Calculated properties

HSE06 on r2SCAN geometries run on amorphous InGaZnO4 (cooled at 3 K/ps), O atom (bonded to 1 In, 1 Ga and 1 Zn; 3.29 Å from the defect) at an O vacancy (charge 0; the missing O was bonded to 2 In, 1 Ga and 1 Zn; nearest metals Zn at 1.5 Å, In at 1.9 Å, Ga at 2.1 Å, In at 3.0 Å and Ga at 3.6 Å) (remark: such values missed their lab check; a learned potential made the glass; includes a lasting rearrangement of the glass) finished: quadrupole coupling C_Q of ¹⁷O = 5.28 MHz